First-principles data

MgAl2O4(311) surface [Fd-3m], spinel-type slab (14.6 Å, 1×1 cell, relaxed), cut sharing one atomic plane between the two halves, O outermost on both sides, O atom 0.28 Å deeper than the outermost atom on one face by DFT (r2SCAN) (remark: may depend on the slab's thickness) -> outward relaxation relative to the bulk-terminated position -0.04 angstrom, magnitude of the lateral shift from the unrelaxed bulk position 0.04 angstrom
amorphous InGaO_x (In/Ga = 1/2), In atom (bonded to 5 O; 2.50 Å from the defect) at interstitial H (charge -1; as a hydroxyl; nearest metals Ga at 2.3 Å, In at 2.5 Å, In at 2.5 Å, In at 2.8 Å and Ga at 3.1 Å) by DFT (r2SCAN) (remark: such values missed their lab check, which had only other elements; a learned potential made the glass; metals trap two of the electrons, and in HSE06 such forms are almost never as stable as charge +1; includes a lasting rearrangement of the glass) -> C_Q(¹¹⁵In) 214 MHz, EFG asymmetry parameter η 0.62
amorphous multicomponent oxide with In, Ga and Zn cations in a mole ratio of 3:2:1, O atom (neighbours Ga at 1.86 Å (which has 4 O), Zn at 1.92 Å (4 O), In at 2.15 Å (5 O); 2.91 Å from the defect) at an O vacancy (charge 0; the missing O was bonded to 3 In; nearest metals In at 1.7 Å, In at 2.0 Å, In at 2.3 Å, Ga at 3.0 Å and Ga at 3.5 Å), broadening = 1 eV, energy calibrated to expt. ZnO peak by LAK with a full core hole on r2SCAN geometries (remark: not checked against measurements; a learned potential made the glass) -> absolute height of the 1st of 3 peaks in the oxygen K-edge absorption spectrum 1.13 Mb, σ_peak (O K-edge, 2nd of 3 peaks) 0.48 Mb, O K-edge XAS peak height (absolute cross section, 3rd of 3 peaks) 0.46 Mb
4H-SiC, B–Mg defect pair (BC–MgSi), h site of Si, k site of C, net magnetization 2 μB in the +1 charge state and 1 μB in the 0 charge state, +1 charge state in a metastable structure by DFT (r2SCAN) (remark: one charge is never the lowest (negative U); such barriers missed their lab check, and real ones can be far lower) -> classical hole capture barrier at charge 0 from the configuration coordinate diagram 0.04 eV, ΔEb for h⁺ capture (Marcus), initial charge state 0 0.04 eV
polar orthorhombic (Pca21) Hf0.5Zr0.5O2 with Y on 12.5% of the cation sites and F on 6.25% of the anion sites, stress-free, one quasi-random Hf14Zr14Y4O60F4 cell by hybrid DFT (HSE06) (remark: not checked against measurements) -> theoretical band-gap energy (counting any defect levels) 5.8 eV
gas-phase dissociation InCl2(iPr-amd)⁻ → InCl2 + iPr-amd⁻, iPr-amd: N,N'-diisopropylacetamidinato by ωB97M-V//ωB97X-D3(BJ) (remark: not checked against measurements) -> dissociation energy at 0 K 2.85 eV
ordered In0.125Al0.875N [Cm], In-site Na (NaIn), alloy with ordered site occupancies by DD-RSH-CAM -> closest sodium–nitrogen distance, charge state +1 2.18 angstrom, Δr(Na) from the lattice site, q = +1 0.09 angstrom, closest sodium–nitrogen distance, charge state 0 2.14 angstrom, Δr(Na) from the lattice site, q = 0 0.07 angstrom
amorphous InZnO_x (In/Zn = 1/1), O atom (bonded to 2 In and 2 Zn; 3.40 Å from the defect) at an O vacancy holding one H (charge -1; as H on metal; the missing O was bonded to 1 In and 3 Zn; nearest metals Zn at 2.2 Å, Zn at 2.2 Å, Zn at 2.2 Å, In at 2.3 Å and Zn at 2.7 Å) by DFT (r2SCAN) (remark: such values missed their lab check; a learned potential made the glass; it may ionize in a larger cell; metals trap two of the electrons, and in HSE06 such forms are almost never as stable as charge +1) -> ¹⁷O C_Q 2.91 MHz, EFG asymmetry parameter η 0.28
regular Al–O bond, near-interface, Al2SiO5 on GaN(0001), 1.4 Å into the amorphous Al2SiO5 from interface 1, the Ga face, (0001), of GaN against Al2SiO5, total charge 0, reaction: among the atoms of Al-O + HF, a step that breaks O-H, O-Al, O-Al, Al-F, Al-O and Al-F and forms O-H, Al-O, Al-F and Al-O by hybrid DFT (HSE06) (remark: one path at one site in one model; an end point may not be fully relaxed; not checked against measurements) -> EIS − E(site⁰) − E(HF, gas) 0.47 eV
zinc-blende GaAs [F-43m], W on Ga's site, charge +1, spin 1, about Td symmetry, nucleus: W with 4 As at 2.46 Å, part of the defect and with the most spin by hybrid DFT (HSE06) (remark: transition-metal guests' couplings missed their lab check; the orbital term is left out, and may be large; the isotropic part lacks core polarization; in a test radical the isotropic part was over 25% off the all-electron value) -> dipolar hyperfine constant T(¹⁸³W) (A∥ = A_iso + 2T) 0.00 MHz
a shorted capacitor of tetragonal (P4mm) BaTiO3 (001) between Ag(001) electrodes, 17 cation planes thick, ending in BaO, fcc Ag strained to fit the film, abrupt single-domain model by self-consistent HSE06 on r2SCAN+rVV10 geometries (remark: not checked against measurements; sensitive to the k-mesh; a hybrid is unreliable in the metal) -> electric field across the film thickness (negative when opposing the polarisation) -2.6 MV/cm
gas-phase dissociative electron attachment e⁻ + NbCl5(thf) → NbCl4(thf)⁻ + Cl, thf: tetrahydrofuran by B2GP-PLYP-D3(BJ)//ωB97X-D3(BJ) (remark: not checked against measurements) -> 0 K thermochemical limit for the reaction 1.01 eV
fluorinated In2O3(111) (bixbyite) with 3.4 μ-F per nm², recoil ejection of O from the surface, O recoil at polar 25° from the outward normal, random open azimuth, O 0.63 Å below the topmost atom with 3 bonds to surface In atoms, 1.78 nm² slab cell, 0 K by r2SCAN molecular dynamics (remark: not checked against measurements; from the kinematics of one elastic head-on hit from behind, so not a sputtering threshold) -> binary-collision lower limit on the He ion energy needed for the threshold recoil 11.7 eV, binary-collision lower limit on the Ne ion energy needed for the threshold recoil 7.61 eV, binary-collision lower limit on the Ar ion energy needed for the threshold recoil 9.19 eV, binary-collision lower limit on the Kr ion energy needed for the threshold recoil 13.9 eV, binary-collision lower limit on the Xe ion energy needed for the threshold recoil 19.4 eV, threshold incident electron energy Eth for knock-on ejection 52.1 keV
wurtzite Al0.67Sc0.33N with 4.17% Si on the cation sublattice and 4.17% C on the anion sublattice, zero stress, single Al30Sc16Si2C2N46 SQS, lowest-energy unconstrained switching path found, 48 f.u. reversed by DFT (r2SCAN) (remark: not checked against measurements) -> ferroelectric switching barrier 64.7 meV per formula unit
Ir occupying a single Si vacancy 4.2 Å below the MnP-type RhSi(011) surface with Si termination, shortest axis b, longest axis c by BEEF-vdW on rescaled rev-vdW-DF2 geometries (remark: the same calculation in rev-vdW-DF2 missed its lab check on pure metals) -> Ir-for-Si substitution energy vs. solid iridium and silicon 3.55 eV
CF3C(O)O* dissociation to CF2C(O)O* + F* at the (100) surface of rhodium by r2SCAN+rVV10//rev-vdW-DF2 (remark: not checked against measurements) -> ΔEr (each adsorbed species calculated separately) -0.50 eV
MgZnO2 [Pmc21], Al on Zn's site, an ordered alloy by r2SCAN with HSE06 band edges (remark: a further charge may be stable; this method missed its lab check) -> maximum stable charge state, q_max 1 e, minimum stable charge state 0.00 e
bare anatase TiO2(101), ordered monolayer of the thiol C11H25NS (R-SH → RS* + H*, R = 11-aminoundecyl, H* on a surface anion), 2.58 molecules per nm², 1 per cell by optB88-vdW on rev-vdW-DF2 geometries (remark: this kind of calculation missed its lab check; such changes were mostly too negative; protons moved, so the layer isn't quite the equation's product) -> ΔWF upon coating (vacuum-level offset, band bending not included) -1.07 eV
rutile SnO2, Re on Sn's site, charge +2, spin 1/2, about D2h symmetry, nucleus: O with 1 Re at 1.94 Å and 2 Sn at 2.14 to 2.17 Å, 1.94 Å from the atom with the most spin, mean of 4 alike by r2SCAN on HSE06 geometries (remark: in a test radical the isotropic part was over 25% off the all-electron value) -> isotropic hyperfine parameter a for ¹⁷O -6.37 MHz, anisotropic ¹⁷O hyperfine coupling constant b (A∥ = a + 2b) -5.34 MHz
a-HfO2 with OH coverage of 6.7 nm⁻², C atom (in C5H9O2; bonded to 3 H and C; one of 3 alike) of reacted tBuCOOH (split into C5H9O2 (on Hf) and H (on O)), adsorbed at a surface density of 0.84 × 10¹⁴ per cm² by PBEsol ΔSCF on r2SCAN+rVV10 geometries (remark: not checked against measurements; one small patch, and a learned potential made the glass; other products may be lower) -> core-level C 1s binding-energy shift (relative to C bonded to 3 H and C in gaseous tBuCOOH, a mean over 3 such atoms) -0.77 eV
amorphous Ga-Zn oxide (Ga:Zn = 1:5), O atom (bonded to 1 Ga and 2 Zn; 3.57 Å from the defect) at interstitial H (charge -1; as H on metal; nearest metals Zn at 1.7 Å, Zn at 2.0 Å, Zn at 2.4 Å, Zn at 2.5 Å and Zn at 2.9 Å) by LAK on r2SCAN geometries (remark: such values missed their lab check; a learned potential made the glass; usually not the lowest form at this charge; the sign means little, as η is near 1) -> ¹⁷O C_Q 3.91 MHz
clean Mo(110), band of the Mo-C stretch of C bonded to three Mo and O (one mode per cell) at the reacting site after the step W(CO)6 → W(CO)5* + CO*, cell area 1.1 nm² by DFT (PBEsol) (remark: such values missed their lab check in r2SCAN+rVV10; the product may have lower forms) -> harmonic vibrational wavenumber ν̃ 408 cm^-1
CHC overlayer on Ir(100), surface cell area 1.19 nm² by optB88-vdW//rev-vdW-DF2 (remark: the surface itself rearranges; a forced packing, past saturation) -> mean energy of formation per adsorbate from CH4(g) and H2(g) at 10.1 per nm² 3.00 eV
borophosphosilicate glass with three B and two P to 14 Si (modelled as Si28B6P4O75), reaction Si-O + H2S → Si-SH + H-O of one molecule with one Si-O bond, at one 1.66 Å bond picked for a low transition state, with the attacked Si bonded to 4 O, and the leaving O to 1 P and 1 Si at an angle of 123° to the bond by r2SCAN+rVV10 (remark: barely checked against measurements; the glass is a bond-switching model; other bonds change too; probably about 0.2 eV too low, to judge by coupled cluster on molecules; includes a lasting rearrangement of the glass) -> saddle-point energy (isolated molecule + pristine glass taken as zero) 0.98 eV
one Se atom on free-standing graphene with a divacancy whose 4 rim atoms each carry one H by RPBE-D3(0) on r2SCAN+rVV10 geometries (remark: barely checked against measurements; a lower state that displaces an atom of the sheet isn't counted) -> E_ads at the preferred site (vs. isolated atom, > 0 if bound) 1.12 eV
BN [F-43m], C on N's site next to Si on B's site, charge 0, atom: B with 1 C at 1.55 Å and 3 N at 1.56 to 1.59 Å, 1.5 Å from the defect by r2SCAN ΔSCF (remark: such values missed their lab check, which had only other elements) -> EB(B 1s) − EB(B 1s, perfect crystal) -1.08 eV, initial-state contribution to the B 1s core-level shift relative to the perfect crystal -0.96 eV, ΔEB(B 1s) due to final-state effects (vs. the pristine host) -0.12 eV
Al2SSe2 quintuple layer of α-In2Se3 type (Se-Al-Se-Al-S from the top), uniform polarization switching at frozen lattice from the bottom-fourfold, top-sixfold state, s is the path length over every atom, polar form with fourfold metal below by r2SCAN+rVV10 (remark: not checked against measurements) -> V(top vacuum) − V(bottom vacuum) at s = 0.35 Å -2.00 V, V(top vacuum) − V(bottom vacuum) at s = 0.69 Å -1.85 V, V(top vacuum) − V(bottom vacuum) at s = 1.05 Å -1.63 V, V(top vacuum) − V(bottom vacuum) at s = 1.4 Å -1.31 V, V(top vacuum) − V(bottom vacuum) at s = 1.75 Å -0.91 V, V(top vacuum) − V(bottom vacuum) at s = 2.12 Å -0.40 V
amorphous multicomponent oxide with In, Ga and Zn cations in a mole ratio of 3:1:1, Ga atom (bonded to 4 O at 1.82 to 1.88 Å), defect-free quenched configuration #6 by DFT (r2SCAN) (remark: such values missed their lab check; a learned potential made the glass) -> C_Q(⁷¹Ga) -10.8 MHz, EFG asymmetry parameter η 0.78
amorphous multicomponent oxide with In, Ga and Zn cations in a mole ratio of 1:3:6, O atom (bonded to 2 In and 2 Zn at 1.95 to 2.27 Å), defect-free quenched configuration #6 by DFT (r2SCAN) (remark: such values missed their lab check; a learned potential made the glass) -> ¹⁷O C_Q -2.51 MHz, EFG asymmetry parameter η 0.35
amorphous InGaO_x (In/Ga = 1/5), O atom (bonded to 1 In and 2 Ga; 2.70 Å from the defect) at an O vacancy holding one H (charge +1; as H on metal; the missing O was bonded to 1 In and 2 Ga; nearest metals Ga at 1.7 Å, Ga at 1.8 Å, In at 2.6 Å, Ga at 3.3 Å and In at 3.7 Å) by LAK on r2SCAN geometries (remark: such values missed their lab check; a learned potential made the glass) -> ¹⁷O C_Q 3.95 MHz
shorted capacitor of wurtzite Al0.67Sc0.33N (0001) on Pt(111) and under W-ended WN(0001), 8 cation planes thick, ordered alloy with zigzag chains of the rarer cation, fcc Pt and NiAs-type WN strained to fit the film, abrupt single-domain model, at the top electrode by LDA on r2SCAN+rVV10 geometries (remark: the same calculation in r2SCAN+rVV10 missed its lab check; includes any change in the interface's bonding) -> electron barrier change ΔΦn upon polarization switching (away from the electrode minus toward it) -0.63 eV
NH3-assisted hydrolysis of the Si–N bond in the SiCN cluster model Si(CH2SiH3)(OH)2-NHSiH3 in aqueous solution, associative attack at 1 molar etchant, with 3 more water molecules included explicitly by PBE0-D3(BJ)/SMD//B3LYP-D4 (remark: this method missed its lab check; the change with temperature is unreliable; ωB97M-V's Si-N barriers are far below those from measured etch rates) -> log10 of the per-bond transition state theory rate in s⁻¹ at 80 °C in 1 M etchant 1.0